Simulation summary

* RuRh2Co2 intermetallic (No. 156), Au_Co defect (next to 9 Co and 3 Rh), doped with 8.33% gold: PBEsol cell length a 2.644 Å, unit-cell edge length c 20.83 Å, average distance from the dopant site to its 12 nearest neighbors 2.632 Å, atomic volume change ΔΩ/Ω_0 1.621 %
* Fe6SiGe2 (No. 189): PBEsol cell length a 6.445 Å, unit-cell edge length c 2.930 Å, mass density 8.008 g/cm^3, mean distance to the closest neighbouring atom 2.357 Å, shortest interatomic contact 2.273 Å